{"formula": "hexagonal Na₃SeS₂", "sg": "P-62m", "xc": "HSE06", "volume [Å3/atom]": 23.9}
{"formula": "cubic Mn₄C", "sg": "Pm-3m", "xc": "r2SCAN", "calculated E_gap [eV]": 0.00}
{"formula": "Na2Mo3O9", "sg": "P4/mmm", "xc": "r2SCAN", "density ρ [g/cm3]": 4.67, "ΔE vs. competing phases [meV/atom]": 19, "cohesive energy per atom [eV per atom]": 5.35, "D(EF) [per eV per atom]": 0.15}
{"formula": "tetragonal MnLaPO", "sg": "P4/nmm", "case": "double counting: following, kelvin: 600", "xc": "PBEsol+DMFT at 600 K", "magnetic-ion contribution to the states at the poorer edge of that gap [%]": 28}